Formula; Functional; 298 K reaction enthalpy [eV]
the reaction MoH2Cp2(g) + 20/3 O3(g) → Mo(s) + 10 CO2(g) + 6 H2(g); CCSD(T) with measured sublimation enthalpies; -53.70
reaction Rh(EtCp)(CO)2(g) + 7 O2(g) → Rh(s) + 7 CO2(g) + 2 CO(g) + 9/2 H2(g); CCSD(T) with measured sublimation enthalpies; -28.72